Simulation summary

| Crystal | Space group | Functional | Energy of mixing from Sr2SnS4 and Ba2SnS4 in the Ama2 structure [meV/atom] |
|---|---|---|---|
| monoclinic Ba3SrSn2S8 | C2 | BEEF-vdW | -0.989 |